DFT results

Calculations on AuCu (Pm-3m) with HISS yield a computed band gap Eg of 0.0 eV.

With hybrid DFT (HSE06), we obtain for Mg2TiO4 (P-3m1) a computed band gap Eg of 6.1 eV.

With r2SCAN0, we obtain for ZrHf2S6 (Cm, No. 8) (+2% strain along [100], no Poisson relaxation) a computed band gap Eg of 2.7 eV.

Calculations on LiC2S2 (C2/m, No. 12) with DD-PBE0 yield a computed band gap Eg of 2.3 eV.

Calculations on Ag4Ca2Ba2AsP3 (Cm, No. 8) with GW (G₀W₀@r2SCAN) yield a computed band gap Eg of 0.3 eV.

Calculations on Mg4Te3Se (P63mc) with evGW@r2SCAN yield a computed band gap Eg of 3.9 eV.

Calculations on WSi3C4 (Amm2, No. 38) with hybrid DFT (HSE06) yield a computed band gap Eg of 0.0 eV.

Calculations on Sc4SbGaN2 (P-6m2, No. 187) with hybrid DFT (HSE06) yield a computed band gap Eg of 0.0 eV.

With hybrid DFT (HSE06), we obtain for HfVTi2N4 (Cmmm) a computed band gap Eg of 0.0 eV.

Calculations on CsAgH4N2 (Pm) with hybrid DFT (HSE06) yield a computed band gap Eg of 2.4 eV.

With hybrid DFT (HSE06), we obtain for ZnH2CdO2Cl2 (P3m1) a computed band gap Eg of 4.1 eV.

Calculations on In3AlSb2As2 (C2) with DFT (LDA) (remark: doubtful: the gap is so narrow that the bands may be crossed or inverted) yield a computed band gap Eg of 0.1 eV.

With HISS, we obtain for WTe3Se8 (R-3m, No. 166) (under an applied pressure of 1 GPa) a computed band gap Eg of 0.0 eV.

With DFT (LDA), we obtain for IrB (iridium monoboride) (Immm, No. 71) a computed band gap Eg of 0.0 eV.

With hybrid DFT (HSE06), we obtain for Mo4W2TaTi (P4/mmm, No. 123) a computed band gap Eg of 0.0 eV.

With hybrid DFT (HSE06), we obtain for B4N2PAs (P3m1, No. 156) (under an applied pressure of 12 GPa) a computed band gap Eg of 0.0 eV.

Calculations on Sn2CuSb (R-3m, No. 166) (lattice fixed to that of AuSn2Sb) with hybrid DFT (HSE06) yield a computed band gap Eg of 0.0 eV.

With evGW@r2SCAN, we obtain for Mg3RbKGeP4 (P2, No. 3) a computed band gap Eg of 2.3 eV.

Calculations on AlIn2Ir3 (P4/mmm, No. 123) with hybrid DFT (HSE06) yield a computed band gap Eg of 0.0 eV.

With hybrid DFT (HSE06), we obtain for Mn3HfP2 (I4mm, No. 107) (lattice fixed to that of HfTi3P2) a computed band gap Eg of 0.0 eV.

Calculations on Al10TiW (P312, No. 149) with DFT (r2SCAN) yield a computed band gap Eg of 0.0 eV.

Calculations on GaYN2 (P-4m2, No. 115) (under uniaxial strain of +0.5% in the [100] direction) with hybrid DFT (HSE06) yield a computed band gap Eg of 1.6 eV.

Calculations on Cs2GeCl5I (I4mm, No. 107) ((110) in-plane biaxial strain of +1.5%, no out-of-plane cell relaxation) with HISS yield a computed band gap Eg of 2.6 eV.

Calculations on Ga4CdP4Se (R3m, No. 160) (+5.4% shear deformation between [1-100] and [11-20]) with hybrid DFT (HSE06) yield a computed band gap Eg of 1.8 eV.